InGaZnO4 (amorphous, low density, 4.75 g/cm³), O atom (bonded to 1 In and 2 Zn; to 1 In and 3 Zn without the defect; 1.69 Å from the defect) at interstitial H (charge -1; as a hydroxyl; nearest metals Ga at 2.4 Å, In at 2.5 Å, Zn at 2.7 Å, In at 2.9 Å and In at 3.0 Å) by DFT (r2SCAN) (remark: such values missed their lab check; a learned potential made the glass; metals trap two of the electrons, and in HSE06 such forms are almost never as stable as charge +1) => quadrupole coupling C_Q of ¹⁷O 3.14 MHz, field-gradient asymmetry η 0.29